Simulation summary

- amorphous indium zinc oxide with an atomic In:Zn ratio of 1:3, Zn atom (bonded to 4 O; 2.79 Å from the defect) at interstitial H (charge +1; as a hydroxyl; nearest metals Zn at 2.3 Å, Zn at 2.4 Å, Zn at 2.5 Å, Zn at 2.6 Å and Zn at 2.7 Å): DFT-r2SCAN (remark: not checked against measurements; a learned potential made the glass; without the cell's charged background, about 0.2 eV higher per unit of positive charge; with the core hole its sign may differ) initial-state ΔBE(Zn 1s) vs. the Zn mean in the defect-free film 0.00 eV, initial-state chemical shift of the Zn 1s XPS binding energy from the same atom's defect-free value 0.07 eV
- a-InGaZnO4 at a low density of 5.53 g/cm³, Zn atom (bonded to 4 O; 3.38 Å from the defect) at an O vacancy holding one H (charge +1; as H on metal; the missing O was bonded to 2 In and 1 Zn; nearest metals In at 2.1 Å, In at 2.1 Å, Zn at 2.7 Å, Zn at 3.6 Å and Zn at 3.6 Å): DFT-r2SCAN (remark: not checked against measurements; a learned potential made the glass; without the cell's charged background, about 0.2 eV higher per unit of positive charge; with the core hole its sign may differ) initial-state ΔBE(Zn 1s) vs. the Zn mean in the defect-free film -0.28 eV, initial-state chemical shift of the Zn 1s XPS binding energy from the same atom's defect-free value 0.05 eV
- amorphous Ga-Zn oxide (Ga:Zn = 1:2), Zn atom (neighbours O at 1.91, 1.91 and 2.02 Å; H at 1.71 Å; nearest metal Zn at 2.83 Å; 1.71 Å from the defect) at interstitial H (charge -1; as H on metal; nearest metals Zn at 1.7 Å, Zn at 1.7 Å, Zn at 2.8 Å, Ga at 2.8 Å and Zn at 3.1 Å): DFT-r2SCAN (remark: not checked against measurements; a learned potential made the glass; usually not the lowest form at this charge; without the cell's charged background, about 0.2 eV higher per unit of positive charge; with the core hole its sign may differ) initial-state ΔBE(Zn 1s) vs. the Zn mean in the defect-free film 0.13 eV, initial-state chemical shift of the Zn 1s XPS binding energy from the same atom's defect-free value 0.13 eV
- amorphous In-Ga-Zn oxide (In:Ga:Zn = 1:1:2), Zn atom (bonded to 4 O; 3.47 Å from the defect) at an O vacancy (charge 0; the missing O was bonded to 1 In and 2 Zn; nearest metals In at 1.8 Å, Zn at 1.8 Å, Zn at 2.2 Å, Zn at 2.8 Å and In at 3.4 Å): DFT-r2SCAN (remark: not checked against measurements; a learned potential made the glass; with the core hole its sign may differ) initial-state ΔBE(Zn 1s) vs. the Zn mean in the defect-free film 0.01 eV, initial-state chemical shift of the Zn 1s XPS binding energy from the same atom's defect-free value 0.05 eV
- amorphous In-Ga-Zn oxide (In:Ga:Zn = 2:1:2), Zn atom (bonded to 5 O; 2.69 Å from the defect) at interstitial H (charge -1; as a hydroxyl; nearest metals Ga at 2.4 Å, Zn at 2.4 Å, Zn at 2.6 Å, Zn at 2.7 Å and Zn at 2.9 Å): DFT-r2SCAN (remark: not checked against measurements; a learned potential made the glass; metals trap two of the electrons, and in HSE06 such forms are almost never as stable as charge +1; includes a lasting rearrangement of the glass; without the cell's charged background, about 0.2 eV higher per unit of positive charge; with the core hole its sign may differ) initial-state ΔBE(Zn 1s) vs. the Zn mean in the defect-free film -0.41 eV, initial-state chemical shift of the Zn 1s XPS binding energy from the same atom's defect-free value -0.11 eV
- amorphous In-Ga-Zn oxide (In:Ga:Zn = 1:3:6), Zn atom (bonded to 4 O; 3.59 Å from the defect) at an O vacancy holding two H (charge 0; as two H on metals; the missing O was bonded to 1 Ga and 3 Zn; nearest metals Zn at 2.0 Å, Zn at 2.1 Å, Ga at 2.6 Å, Zn at 2.8 Å and Zn at 3.3 Å): DFT-r2SCAN (remark: not checked against measurements; a learned potential made the glass; with the core hole its sign may differ) initial-state ΔBE(Zn 1s) vs. the Zn mean in the defect-free film -0.28 eV, initial-state chemical shift of the Zn 1s XPS binding energy from the same atom's defect-free value -0.11 eV
- amorphous 5:1:6 indium-gallium-zinc oxide, Zn atom (bonded to 4 O; 2.24 Å from the defect) at an O vacancy holding one H (charge -1; as H on metal; the missing O was bonded to 1 In and 3 Zn; nearest metals Zn at 1.6 Å, Zn at 1.8 Å, In at 2.0 Å, Zn at 2.2 Å and Zn at 3.1 Å): DFT-r2SCAN (remark: not checked against measurements; a learned potential made the glass; it may ionize in a larger cell; metals trap two of the electrons, and in HSE06 such forms are almost never as stable as charge +1; without the cell's charged background, about 0.2 eV higher per unit of positive charge; with the core hole its sign may differ) initial-state ΔBE(Zn 1s) vs. the Zn mean in the defect-free film 0.39 eV, initial-state chemical shift of the Zn 1s XPS binding energy from the same atom's defect-free value 0.39 eV
- amorphous 1:3:2 indium-gallium-zinc oxide, Zn atom (bonded to 4 O and 1 H; to 4 O without the defect; 1.91 Å from the defect) at interstitial H (charge -1; as H on metal; nearest metals In at 1.7 Å, Zn at 1.9 Å, Ga at 2.3 Å, Ga at 2.9 Å and In at 3.3 Å): DFT-r2SCAN (remark: not checked against measurements; a learned potential made the glass; usually not the lowest form at this charge; without the cell's charged background, about 0.2 eV higher per unit of positive charge; with the core hole its sign may differ) initial-state ΔBE(Zn 1s) vs. the Zn mean in the defect-free film 0.21 eV, initial-state chemical shift of the Zn 1s XPS binding energy from the same atom's defect-free value 0.18 eV
- amorphous 2:1:1 indium-gallium-zinc oxide, Zn atom (bonded to 4 O; to 5 O without the defect; 2.39 Å from the defect) at an O vacancy (charge +2; the missing O was bonded to 2 In and 2 Zn; nearest metals Zn at 2.2 Å, Zn at 2.4 Å, In at 2.5 Å, In at 2.7 Å and Ga at 2.9 Å): DFT-r2SCAN (remark: not checked against measurements; a learned potential made the glass; includes a lasting rearrangement of the glass; without the cell's charged background, about 0.2 eV higher per unit of positive charge; with the core hole its sign may differ) initial-state ΔBE(Zn 1s) vs. the Zn mean in the defect-free film 0.62 eV, initial-state chemical shift of the Zn 1s XPS binding energy from the same atom's defect-free value 0.70 eV
- amorphous 1:1:4 indium-gallium-zinc oxide, Zn atom (bonded to 4 O and 1 H; to 5 O without the defect; 1.79 Å from the defect) at an O vacancy holding one H (charge +1; as H on metal; the missing O was bonded to 4 Zn; nearest metals Zn at 1.9 Å, Zn at 2.1 Å, Zn at 2.4 Å, Zn at 2.8 Å and Zn at 2.9 Å): DFT-r2SCAN (remark: not checked against measurements; a learned potential made the glass; without the cell's charged background, about 0.2 eV higher per unit of positive charge; with the core hole its sign may differ) initial-state ΔBE(Zn 1s) vs. the Zn mean in the defect-free film 0.52 eV, initial-state chemical shift of the Zn 1s XPS binding energy from the same atom's defect-free value 0.50 eV
- amorphous 5:1:3 indium-gallium-zinc oxide, Zn atom (bonded to 4 O; to 5 O without the defect; 2.51 Å from the defect) at an O vacancy (charge 0; the missing O was bonded to 2 In, 1 Ga and 1 Zn; nearest metals Ga at 1.8 Å, In at 2.1 Å, In at 2.1 Å, Zn at 2.5 Å and Ga at 3.5 Å): DFT-r2SCAN (remark: not checked against measurements; a learned potential made the glass; with the core hole its sign may differ) initial-state ΔBE(Zn 1s) vs. the Zn mean in the defect-free film 0.31 eV, initial-state chemical shift of the Zn 1s XPS binding energy from the same atom's defect-free value 0.28 eV
- amorphous indium zinc oxide with an atomic In:Zn ratio of 1:5, Zn atom (bonded to 4 O; to 5 O without the defect; 2.54 Å from the defect) at an O vacancy (charge +2; the missing O was bonded to 4 Zn; nearest metals Zn at 2.0 Å, Zn at 2.4 Å, Zn at 2.4 Å, Zn at 2.5 Å and Zn at 3.2 Å): DFT-r2SCAN (remark: not checked against measurements; a learned potential made the glass; includes a lasting rearrangement of the glass; without the cell's charged background, about 0.2 eV higher per unit of positive charge; with the core hole its sign may differ) initial-state ΔBE(Zn 1s) vs. the Zn mean in the defect-free film 0.18 eV, initial-state chemical shift of the Zn 1s XPS binding energy from the same atom's defect-free value 0.39 eV